* AuBO2 (Pnma): r²SCAN theoretical minimum direct band gap 2.61 eV
* Ca3O2Br2 (C2/m): r²SCAN net magnetic moment μ 0.00 μB/atom